formula	symmetry	case	method	remark	result
isolated system of one neutral sodium atom and one neutral osmium atom	-	positive sign corresponds to δ+ on Os, lowest electronic state obtained	scalar-relativistic r²SCAN	-	μ at 0.6 Å separation 1.31 D; μ at 0.7 Å separation 1.99 D; μ at 0.8 Å separation -1.32 D; μ at 0.9 Å separation 0.81 D; μ at 1 Å separation -4.36 D; μ at 1.1 Å separation -3.77 D
clean (110) surface of molybdenum	-	N atom (bonded to 3 C, and to Mo of the surface) of intact adsorbed NEt3, coverage = 0.89/nm2	r²SCAN on r²SCAN+rVV10 geometries	-	initial-state Bader charge of N (no core hole) -1.08 e; atoms-in-molecules (AIM) charge on N with the core vacancy present and its charge counted -1.11 e; extra electrons in the adsorbate's Bader volumes with the core hole relative to the ground state (overestimate of charge transfer) 0.40
reaction Ni(acac)* → Ni(CH3C(O)CC(CH3)O)* + H* on Al/Ni-terminated NiAl(110)	-	acac: acetylacetonate	RPBE//rev-vdW-DF2	this method puts whole depositions too far uphill	ΔrE for separately adsorbed species 0.58 eV
diamond (C)	-	Mg_C center, charge state -2, free-carrier scattering neglected, defect concentration 1 × 10²⁰ cm⁻³, T = 300 K, RTA	PBEsol (partly with r²SCAN force constants) + T-matrix and Boltzmann transport	the same calculation in r2SCAN missed its lab check on dopants that give free carriers; from a small supercell, whose images affect the defect strongly	frequency below which phonons contribute 50% of κL 5.3 THz; phonon mean free path ℓ at which the normalised accumulated κ is 50% 1900 nm
gas-phase dissociation InMe2I → InMeI + CH3	-	-	ωB97M-V//ωB97X-D3(BJ)	not checked against measurements	bond dissociation energy at 0 K 2.66 eV
vapor-phase Mn(OH)(CO)₃ splitting into neutral Mn(CO)₃ and OH fragments	-	-	B2GP-PLYP-D3(BJ)//ωB97X-D3(BJ)	not checked against measurements; the double hybrid and the other functionals disagree; spin-contaminated	bond dissociation energy at 0 K 5.18 eV
H₂(ads) on F-precovered Ir(111) with an F areal density of 7.8 × 10^14 cm⁻²	-	A = 1.03 nm²	r²SCAN+rVV10//rev-vdW-DF2	the same calculation in rev-vdW-DF2 missed its lab check on clean surfaces; an adsorbed state may be short-lived; it binds differently on the clean surface	ΔE_ads relative to the clean surface (positive = weaker adsorption) -0.90 eV
zinc-blende GaAs	F-43m	N on As's site next to a vacancy of As, charge 0, spin 1/2, about C1 symmetry, nucleus: Ga with 1 N at 2.04 Å and 3 As at 2.49 to 2.50 Å, 3.41 Å from the atom with the most spin	PBEsol on HSE06 geometries	this charge is never the stable one; the isotropic part lacks core polarization	⁶⁹Ga isotropic hyperfine coupling 105 MHz; b(⁶⁹Ga) (axial hf term, A∥ = a + 2b) 4.28 MHz
the gas-phase reaction Ru(Me-amd)3 + H2O → Ru(OH)(Me-amd)2 + HMe-amd	-	Me-amd: N,N'-dimethylacetamidinato	ωB97M-V//PBE0-D3(BJ)	not checked against measurements; the saddle lies below the separated products; the barrier from the reactants' complex may be much higher	one-step enthalpic barrier at 298 K, measured from the isolated reactants 19.2 kJ/mol; single-step activation free energy from separated reactants at 298 K and 1 bar 67 kJ/mol; single-step activation free energy from separated reactants at 500 K and 1 bar 99 kJ/mol; single-step activation free energy from separated reactants at 700 K and 1 bar 130 kJ/mol
amorphous InGaZnO_x (In/Ga/Zn molar ratio 2/1/1)	-	Ga atom (neighbours O at 1.84, 1.86 and 1.92 Å; nearest metal In at 3.00 Å; 1.65 Å from the defect) with the most spin in its sphere at an O vacancy (charge +1; the missing O was bonded to 1 In, 1 Ga and 1 Zn; nearest metals Ga at 1.6 Å, In at 2.3 Å, Zn at 2.6 Å, Ga at 3.4 Å and Zn at 3.5 Å)	LAK on r²SCAN geometries	a learned potential made the glass; this form is never the stable one in HSE06	site-projected s spin magnetisation (PAW sphere) 0.099 electrons; p component of the local spin magnetization in the PAW sphere 0.111 electrons; d-orbital spin population in the atom's PAW sphere 0.002 electrons
clean strained Si(001)-(2×1), ε∥ = +1.5%	-	reaction As (adatom) + Si (top layer) → As (top layer) + Si (adatom) (an adatom's exchange into the top layer), surface supercell of 2.44 nm²	r²SCAN+rVV10	not checked against measurements; a bare dimer is flat rather than buckled in some state; a structure isn't fully relaxed; on this stretched face a flat dimer may be lower; the path was followed in a higher electronic state	Ea 1.15 eV; reverse activation barrier with an intermediate as starting state 1.52 eV
Ti(C₂H₅)Cl₃* → TiCl₃* + C₂H₅* on Al-terminated Al₃Ti(110)	-	-	r²SCAN+rVV10//rev-vdW-DF2	the same calculation in rev-vdW-DF2 missed its lab check	transition-state energy relative to the adsorbed reactant 0.60 eV
zinc-blende BP	F-43m	N_P center, chemical potentials referenced to the elemental phases	rev-vdW-DF2 with HSE06 band edges	not checked against measurements	ΔHf (EF = E_VBM + Eg/2) 1.04 eV; thermodynamically stable charge state at EF = E_VBM + Eg/2 0.00 e
the gas-phase ion-pair formation e⁻ + TaF3(NH2) → TaF2(NH2)⁺ + F⁻ + e⁻	-	-	ωB97M-V//ωB97X-D3(BJ)	not checked against measurements	thermochemical reaction threshold ΔE(0 K) 9.59 eV
bare ruthenium(0001)	-	reaction iPrOH → OiPr* + H* (by O-H scission; iPrOH = isopropanol), supercell area of 1.01 nm²	rev-vdW-DF2//r²SCAN+rVV10	r2SCAN+rVV10 missed its lab check on barriers	activation energy from the adsorbed state 0.70 eV; ΔE‡ relative to the separated reactants -0.19 eV
O-site F in amorphous In-Ga mixed oxide ([In]:[Ga] = 1:5)	-	at an O site with original Ga–O bond lengths of 1.84, 1.90 and 1.98 Å	hybrid DFT (HSE06)	a learned potential made the glass; not checked against measurements; one site in one model	ΔE_rxn of O vacancy filling (½F₂ reference, charge 0 → +1, EF = EC, negative when favored) -4.01 eV; ΔE_rxn of O vacancy filling (½F₂ reference, charge +2 → +1, EF = EC, negative when favored) -4.36 eV